First-principles data

compound; space group; functional; calculated bandgap [eV]
Au3GaO4; Cmmm; hybrid DFT (HSE06); 0.75
monoclinic ordered Ba0.5Sr0.5HfN2; P2_1/m; DFT (r2SCAN); 1.82